Simulation summary

According to HSEsol, MnPt8 intermetallic (I4/mmm) (remark: doubtful) has a V/N of 14.7 Å3/atom.